DFT results

Within harmonic transition-state theory on r2SCAN+rVV10//rev-vdW-DF2, the reaction Mo(PhEt)2* → Mo(PhEt)* + PhEt* on Mo(110) precovered with 4.6 NH per nm² (1.75 nm² cell, PhEt: ethylbenzene) (remark: the same calculation in rev-vdW-DF2 missed its lab check on clean surfaces' barriers; the path may rise further; any barrier to entering the layer is left out; only an estimate, as no saddle converged; may be too fast, as any rise to the separated fragments isn't counted) is found to have a log10(reaction probability per collision from the gas) at 300 °C, site blocking by the layer ignored of -1.0.
Within harmonic transition-state theory on optB88-vdW//rev-vdW-DF2, *RhCl3 → *RhCl2 + *Cl on Rh(111) predosed with boron to 23.8 atoms nm⁻² (1.01 nm² cell) (remark: the same calculation in rev-vdW-DF2 missed its lab check on clean surfaces' barriers; the layer has a lower arrangement that the search missed; the saddle has no imaginary mode on a rigid slab; the surface itself rearranges; counts from the reactant's rearranged layer; the saddle is mainly another motion than the bond's breaking; may be too fast, as any rise to the separated fragments isn't counted) is found to have a log10 of the reactive sticking coefficient at 300 °C of 0.0.
Within harmonic transition-state theory on RPBE//rev-vdW-DF2, the reaction Ru(C2H5)Cp(CO)2* → Ru(C2H5)(CO)2* + (Cp)* on Ru(0001) precovered with 10.1 O per nm² (supercell area of 1.59 nm²) (remark: a lower path may have been missed; DFT didn't follow the whole path; may be too fast, as any rise to the separated fragments isn't counted) is found to have a log10(reaction probability per collision from the gas) at 300 °C, site blocking by the layer ignored of -24.0.